First-principles data

Calculations on monoclinic Na3MnCr2S6 (space group #12) with r2SCAN meta-GGA yield a shortest Cr–S bond length of 2.42 angstrom, a shortest Mn–S bond length of 2.42 angstrom and a shortest Na–S bond length of 2.74 angstrom.
With r2SCAN meta-GGA, we obtain for Ca2Mg3Ga2 (space group C2/m) a shortest Ga–Ga distance of 2.69 angstrom, a shortest Mg–Ga bond length of 2.78 angstrom and a shortest Ca–Ga bond length of 3.14 angstrom.